Calculations on BiMgO2Br [P21/m] with vdW-DF3-opt2 yield a ΔH$_{f}$ of -1.8 eV/atom.